| compound | space group | case | functional | remark | result |
|---|---|---|---|---|---|
| orthorhombic Ta<sub>3</sub>TiRu<sub>2</sub>Rh<sub>2</sub>Co<sub>4</sub>Al<sub>4</sub> | Fmm2, #42 | - | SCAN+rVV10 | doubtful: it includes the strain energy of another functional's geometry | E<sub>form</sub> -0.77 eV atom⁻¹ |
| Sr2IrZn | R3m | (11-20) surface, 10.8 Å film | vdW-DF | - | E<sub>vac</sub> − E<sub>F</sub> 2.00 eV |
| In2GaAl3As6 | P3m1 | neutral As vacancy (site 2 of 6), 36-atom cell, from the pure elements | PBEsol | doubtful | E<sub>form</sub> 2.03 eV |
| Zr4NiGa | I422 | (100) surface, 6.7 Å film | r2SCAN+rVV10 | - | surface formation energy 2.15 J/m² |
| TiMo<sub>3</sub> | - | thin film exposing the (010) face, about 9 Å thick ({110} on the underlying cubic axes) | HSE06 | - | density of electronic states g(E) within roughly 0.2 eV on either side of the Fermi level 0.715 states/eV per atom |
| cubic LaYRuPd | F-43m, #216 | - | PBEsol+DMFT | - | highest long-lived on-site d-electron moment in the paramagnetic (PM) phase 0.066 μ_B; maximum short-time (τ = 0) d-shell moment 1.477 μ_B; quasiparticle mass enhancement 1/Z 1.084 |
| triclinic La<sub>3</sub>Al<sub>2</sub>I<sub>2</sub> | P-1, #2 | Si dopant on an Al site (SiAl) (3-fold site), 1 in 8 | PBEsol | - | ΔE<sub>sub</sub> -0.84 eV |
| monoclinic Y<sub>2</sub>CrMoCSi<sub>2</sub>(010) | Cm, #8 | 9.3 Å film | PBEsol | - | surface formation energy 2.32 J/m² |
| rhombohedral Hf<sub>3</sub>NbN<sub>4</sub>(11-20) | R-3m, #166 | 4.7 Å film | HISS | - | density of electronic states g(E) within roughly 0.2 eV on either side of the Fermi level 0.595 states/eV per atom |
| monoclinic MgInF<sub>5</sub> | C2/c, #15 | neutral F-site vacancy (VF) (site 1 of 3), 28-atom cell | DD-RSH-CAM | doubtful: differences from other cells or methods may come from unequal k-meshes, smearings or other settings | largest atomic spin magnetic moment 0.157 μ_B |
| trigonal Cd<sub>4</sub>Zn<sub>4</sub>Se<sub>7</sub>Te | P3m1, #156 | Ga dopant on a Cd site (GaCd) (site 3 of 4), 1 in 12 | PBEsol | - | ΔE<sub>sub</sub> 0.65 eV |
| tetragonal YBiO<sub>2</sub>I<sub>2</sub> | P4mm, #99 | - | BEEF-vdW | - | calculated min. direct gap 2.237 eV |
| monoclinic Ti<sub>2</sub>Pt<sub>3</sub>S<sub>5</sub>Se<sub>5</sub> | Cm, #8 | - | r2SCAN+D3(BJ) | - | volume per atom 20.7 Å³ per atom |
| tetragonal Cu<sub>8</sub>Ge(100) | I4/mmm, #139 | 11.4 Å film | LDA | - | calculated band gap 0.00 eV |
| orthorhombic In<sub>3</sub>GaN<sub>2</sub>As<sub>2</sub> | Amm2, #38 | Si dopant on a Ga site (SiGa), 1 in 4 | HSE06 | - | density of electronic states g(E) within roughly 0.4 eV on either side of the Fermi level 0.083 states/eV per atom |
| Sc2Hf3N4 | P-3m1 | W substituting for Hf (3-fold site), 1 in 12 | r2SCAN | - | unit-cell edge length a 3.184 Å; c-axis lattice parameter 12.91 Å; ⟨d⟩ from the doped site to its 3 NNs 2.246 Å; relative variation of the volume per atom -1.431 % |